Q: What does transition-state theory on HSE06-D3(BJ)//r2SCAN+rVV10 give for the etch step (*Si)2(*SiF)SiF + CF3(g) → (*Si)(*SiF)SiF(CF3) + *Si• (CF3• breaking the Si-Si back bond) on dimerized Si(100)-(2×1) with one terminal Si-F bond per dimer atom (A_cell = 1.18 nm²) (remark: this method missed its lab check on barriers; a lower path may exist; for an etchant aimed at that atom, though a free one may go elsewhere; semilocal DFT tends to lower or remove radicals' barriers)?
A: The log10 of the rate of crossing the barrier in s⁻¹ (from the gas at 1 Torr, per free site, 25 °C) is -6.9, the log10 of the rate of crossing the barrier in s⁻¹ (from the gas at 1 Torr, per free site, 250 °C) is -3.3, the log10 of the rate of crossing the barrier in s⁻¹ (from the gas at 1 Torr, per free site, 600 °C) is -1.2, the log10 of the rate constant of crossing the barrier in s⁻¹ (from the adsorbed state, 25 °C) is 1.7 and the log10 of the rate constant of crossing the barrier in s⁻¹ (from the adsorbed state, 250 °C) is 6.0.

Task: estimate the transition-state theory on HSE06-D3(BJ)//r2SCAN+rVV10 result for the etch step (*NH)SiF(CH3)2 + HCl(g) → *NH2 + SiClF(CH3)2(g) (HCl breaking the last Si-N back bond) on hydroxylated (101) face of α-cristobalite (SiO2) bearing 4.9 Q³ silanols per nm² (A_cell = 1.63 nm²) (remark: r2SCAN+rVV10 missed its lab check on barriers; a higher saddle may lie on the way; the saddle covers only a later part of the step).
Answer: log10 of the rate of crossing the barrier in s⁻¹ (from the gas at 1 Torr, per free site, 25 °C) -3.1, log10 of the rate of crossing the barrier in s⁻¹ (from the gas at 1 Torr, per free site, 250 °C) -1.0, log10 of the rate of crossing the barrier in s⁻¹ (from the gas at 1 Torr, per free site, 600 °C) 0.2, log10 of the rate constant of crossing the barrier in s⁻¹ (from the adsorbed state, 25 °C) -1.8, log10 of the rate constant of crossing the barrier in s⁻¹ (from the adsorbed state, 250 °C) 4.1 and log10 of the rate constant of crossing the barrier in s⁻¹ (from the adsorbed state, 600 °C) 7.2

Q: What does transition-state theory on r2SCAN+rVV10 give for the etch step (*N)3Si(NH2) + HCl(g) → (*N)2SiCl(NH2) + *NH (HCl breaking the Si-N back bond) on β-Si3N4(10-10) with NH2 and NH coverages of 4.5 and 4.5 nm⁻² (A_cell = 1.32 nm²) (remark: this method missed its lab check on barriers; a higher saddle may lie on the way; the saddle covers only a later part of the step)?
A: The log10 of the rate of crossing the barrier in s⁻¹ (from the gas at 1 Torr, per free site, 600 °C) is -2.9.

Task: estimate the transition-state theory on HSE06-D3(BJ)//r2SCAN+rVV10 result for the etch step (*Ge)(*GeH)GeF2 + HCl(g) → (*GeH)GeClF2 + *GeH (HCl breaking the Ge-Ge back bond; once the site has reacted with 1 HF) on H-terminated Ge(110) (one H per surface Ge atom) (A_cell = 1.36 nm²) (remark: r2SCAN+rVV10 missed its lab check on barriers).
Answer: log10 of the rate of crossing the barrier in s⁻¹ (from the gas at 1 Torr, per free site, 25 °C) -22.9, log10 of the rate of crossing the barrier in s⁻¹ (from the gas at 1 Torr, per free site, 250 °C) -11.8, log10 of the rate of crossing the barrier in s⁻¹ (from the gas at 1 Torr, per free site, 600 °C) -5.8, log10 of the rate constant of crossing the barrier in s⁻¹ (from the adsorbed state, 25 °C) -18.0, log10 of the rate constant of crossing the barrier in s⁻¹ (from the adsorbed state, 250 °C) -5.0 and log10 of the rate constant of crossing the barrier in s⁻¹ (from the adsorbed state, 600 °C) 1.9